First-principles data

Task: estimate the r2SCAN result for CoPtCu2(100) surface (#139) (film thickness 5.5 Å).
Answer: density of states within about 0.2 eV of the Fermi energy 0.508 states/eV per atom, spin polarisation of the electronic states near the Fermi level -40.76 % and largest on-site spin moment 2.181 μ_B

Q: What does r2SCAN give for YTaN2(010) surface (#62) (film thickness 4.8 Å)?
A: The density of states within about 0.2 eV of the Fermi energy is 0.516 states/eV per atom.

Q: What does HSE06 give for LaIrGeN(100) surface (#129) (film thickness 8.1 Å)?
A: The density of states within about 0.2 eV of the Fermi energy is 0.167 states/eV per atom.

Q: What does HSE12s give for Co2Pt3(110) surface (#139) (film thickness 3.8 Å)?
A: The density of states within about 0.2 eV of the Fermi energy is 0.370 states/eV per atom, the spin polarisation of the electronic states near the Fermi level is -26.37 % and the largest on-site spin moment is 2.627 μ_B.

Q: What does PBEsol give for Fe2CoPd3(110) surface (#123) (film thickness 7.5 Å)?
A: The density of states within about 0.2 eV of the Fermi energy is 0.965 states/eV per atom, the spin polarisation of the electronic states near the Fermi level is -75.86 % and the largest on-site spin moment is 3.156 μ_B.

Q: What does PBEsol give for Np2Pd2In (#127) (remark: not the ground state)?
A: The density of states within about 0.2 eV of the Fermi energy is 3.415 states/eV per atom, the spin polarisation of the electronic states near the Fermi level is 84.38 % and the largest on-site spin moment is 3.418 μ_B.

Q: What does HSE06 give for La2Ni2Zn(100) surface (#71) (film thickness 8.6 Å)?
A: The density of states within about 0.2 eV of the Fermi energy is 0.664 states/eV per atom.

Q: What does r2SCAN+SOC give for Ag4Zn5 (#139)?
A: The density of states within about 0.2 eV of the Fermi energy is 0.233 states/eV per atom.

Q: What does rMS-RPBEl give for Ba2Sr3Pd(100) surface (#71) (film thickness 11.0 Å)?
A: The density of states within about 0.2 eV of the Fermi energy is 1.131 states/eV per atom.

Q: What does r2SCAN give for CsCl-type CaHg?
A: The density of states within about 0.2 eV of the Fermi energy is 0.557 states/eV per atom and the Fermi velocity averaged over the Fermi surface is 8.326 10⁵ m/s.

Q: What does rVV10 give for an isolated sheet of HfZr2S3Te3 (#1) (3-layer slab)?
A: The density of states within about 0.2 eV of the Fermi energy is 0.142 states/eV per atom.

Task: estimate the r2SCAN result for Pd8Al(001) surface (#139) (film thickness 5.8 Å).
Answer: density of states within about 0.2 eV of the Fermi energy 1.171 states/eV per atom

Q: What does rMS-RPBEl give for PdNiIn3 (#164)?
A: The density of states within about 0.2 eV of the Fermi energy is 0.314 states/eV per atom.

Task: estimate the PBEsol result for Pd2AuAgSn4(11-20) surface (#164) (film thickness 10.4 Å).
Answer: density of states within about 0.2 eV of the Fermi energy 0.427 states/eV per atom

Task: estimate the PBEsol result for MnFe4 (#69).
Answer: density of states within about 0.2 eV of the Fermi energy 1.043 states/eV per atom, spin polarisation of the electronic states near the Fermi level 43.61 % and largest on-site spin moment 2.208 μ_B

Task: estimate the r2SCAN result for Si3C(001) surface (#63) (film thickness 5.0 Å).
Answer: density of states within about 0.2 eV of the Fermi energy 0.335 states/eV per atom

Q: What does BEEF-vdW give for Y6BiSe5(010) surface (#12) (film thickness 18.4 Å)?
A: The density of states within about 0.2 eV of the Fermi energy is 0.506 states/eV per atom.

Task: estimate the r2SCAN result for Ir3B2(010) surface (#43) (film thickness 6.0 Å).
Answer: density of states within about 0.2 eV of the Fermi energy 0.733 states/eV per atom

Q: What does HSEsol+SOC give for AuInSn (#216)?
A: The density of states within about 0.2 eV of the Fermi energy is 0.313 states/eV per atom and the Fermi velocity averaged over the Fermi surface is 11.49 10⁵ m/s.

Task: estimate the HSE06 result for La3P2S (#164).
Answer: density of states within about 0.2 eV of the Fermi energy 0.251 states/eV per atom

Task: estimate the HSE06 result for La4YSn3(101) surface (#140) (film thickness 13.9 Å).
Answer: density of states within about 0.2 eV of the Fermi energy 0.855 states/eV per atom

Q: What does LDA give for Ru5Pt4 (#139)?
A: The density of states within about 0.2 eV of the Fermi energy is 0.909 states/eV per atom.

Task: estimate the HSEsol result for TiNiSi-type MnCoGe(010) surface (film thickness 5.6 Å) (remark: doubtful).
Answer: density of states within about 0.2 eV of the Fermi energy 0.235 states/eV per atom and spin polarisation of the electronic states near the Fermi level 11.81 %

Q: What does HSE03 give for a (111)-oriented film of EuPd3 (t ≈ 7 Å, outermost Eu atoms replaced with Y)?
A: The density of states within about 0.2 eV of the Fermi energy is 0.363 states/eV per atom, the spin polarisation of the electronic states near the Fermi level is 29.25 % and the largest on-site spin moment is 6.146 μ_B.

Task: estimate the LDA result for the (010) surface of MoCS (Cmc21) (15.1 Å film).
Answer: density of states within about 0.2 eV of the Fermi energy 0.483 states/eV per atom

Task: estimate the r2SCAN result for SmNi2Si2 (I4/mmm).
Answer: density of states within about 0.2 eV of the Fermi energy 1.396 states/eV per atom, spin polarisation of the electronic states near the Fermi level 43.94 % and largest on-site spin moment 5.223 μ_B

Task: estimate the PBEsol result for Cr2NiB2(010) surface (#71) (film thickness 10.8 Å).
Answer: density of states within about 0.2 eV of the Fermi energy 0.657 states/eV per atom

Task: estimate the HSE06 result for La5As4Bi (#166).
Answer: density of states within about 0.2 eV of the Fermi energy 0.108 states/eV per atom

Q: What does MS0 give for Mg2Pd3Sn(11-20) surface (#164) (film thickness 11.3 Å)?
A: The density of states within about 0.2 eV of the Fermi energy is 0.403 states/eV per atom.

Task: estimate the r2SCAN result for MgMnP(100) surface (#129) (film thickness 7.4 Å).
Answer: density of states within about 0.2 eV of the Fermi energy 0.400 states/eV per atom and largest on-site spin moment 3.386 μ_B

Task: estimate the HISS+SOC result for a (110)-oriented film of Sc2PtPd (thickness t ≈ 9 Å) (remark: doubtful).
Answer: density of states within about 0.2 eV of the Fermi energy 0.427 states/eV per atom

Task: estimate the r2SCAN result for NiCuZnAl (#216).
Answer: density of states within about 0.2 eV of the Fermi energy 0.318 states/eV per atom and Fermi velocity averaged over the Fermi surface 9.552 10⁵ m/s